With r²SCAN, we obtain for an O atom (bonded to 1 In, 1 Ga and 2 Zn; 3.88 Å from the defect) at interstitial H (charge +1; as a hydroxyl; nearest metals Zn at 2.2 Å, Ga at 2.4 Å, Zn at 2.4 Å, In at 2.6 Å and In at 2.8 Å) in amorphous In-Ga-Zn oxide (In:Ga:Zn = 2:1:1) (remark: such values missed their lab check; a learned potential made the glass; the sign means little, as η is near 1) a quadrupole coupling C_Q of ¹⁷O of -2.52 MHz and a field-gradient asymmetry η of 0.90. Calculations on an O atom (bonded to 1 In and 2 Ga at 1.81 to 2.15 Å) in amorphous InGaZnO4 generated with a cooling rate of 3 K/ps (quenched structure 5, no defects) with HSE06 on r2SCAN geometries (remark: such values missed their lab check; a learned potential made the glass) yield a quadrupole coupling C_Q of ¹⁷O of 5.39 MHz. With r2SCAN with semicore states, we obtain for an O atom (bonded to 1 In and 2 Ga at 1.84 to 2.21 Å) in amorphous oxide of In and Ga in the atomic ratio 1:5 (quenched structure 2, no defects) (remark: such values missed their lab check; a learned potential made the glass) a quadrupole coupling C_Q of ¹⁷O of 5.50 MHz. Calculations on an O atom (bonded to 4 In; 3.80 Å from the defect) at interstitial H (charge -1; as a hydroxyl; nearest metals In at 2.4 Å, In at 2.5 Å, In at 2.9 Å, Ga at 2.9 Å and Ga at 3.3 Å) in amorphous mixed oxide of indium, gallium and zinc in the atomic proportions 3:1:1 with LAK on r2SCAN geometries (remark: such values missed their lab check; a learned potential made the glass; metals trap two of the electrons, and in HSE06 such forms are almost never as stable as charge +1) yield a quadrupole coupling C_Q of ¹⁷O of -2.14 MHz. With r2SCAN with semicore states, we obtain for an O atom (bonded to 1 Ga and 3 Zn at 1.86 to 2.19 Å) in amorphous mixed oxide of indium, gallium and zinc in the atomic proportions 1:1:2 (quenched structure 4, no defects) (remark: such values missed their lab check; a learned potential made the glass; the sign means little, as η is near 1) a quadrupole coupling C_Q of ¹⁷O of -2.98 MHz. With HSE06 on r2SCAN geometries, we obtain for an O atom (bonded to 1 In, 1 Ga and 2 Zn; 3.64 Å from the defect) at interstitial H (charge +1; as a hydroxyl; nearest metals Ga at 2.3 Å, Zn at 2.4 Å, Ga at 2.5 Å, Ga at 2.9 Å and In at 3.3 Å) in amorphous In-Ga-Zn oxide (In:Ga:Zn = 2:1:2) (remark: such values missed their lab check; a learned potential made the glass; includes a lasting rearrangement of the glass) a quadrupole coupling C_Q of ¹⁷O of -1.65 MHz. With LAK on r2SCAN geometries, we obtain for an O atom (bonded to 4 Zn at 1.94 to 2.04 Å) in amorphous oxide of Ga and Zn in the atomic ratio 1:1 (quenched structure 1, no defects) (remark: such values missed their lab check; a learned potential made the glass; the sign means little, as η is near 1) a quadrupole coupling C_Q of ¹⁷O of 1.42 MHz. Calculations on an O atom (bonded to 1 Ga and 2 Zn; 2.57 Å from the defect) at interstitial H (charge +1; as a hydroxyl; nearest metals Ga at 2.4 Å, Ga at 2.4 Å, Zn at 2.4 Å, Ga at 2.7 Å and Zn at 2.8 Å) in amorphous mixed oxide of indium, gallium and zinc in the atomic proportions 1:2:1 with r²SCAN (remark: such values missed their lab check; a learned potential made the glass) yield a quadrupole coupling C_Q of ¹⁷O of 5.64 MHz and a field-gradient asymmetry η of 0.26.